When Sn7S3Se4 [R3m, #160] is calculated with GGA-PBEsol, the calculated density is 5.867 g/cm3, the mean distance to the closest neighbouring atom is 2.918 Å, the lattice parameter a is 4.145 Å, the lattice parameter c is 70.93 Å and the average distance from the Sn site to its 6 nearest neighbors is 2.930 Å.